compound & symmetry & functional & V/N [Å³ per atom] \\
\hline
ZnIn₂GeP₄ & I4̄2m, tetragonal & r²SCAN & 22.7 \\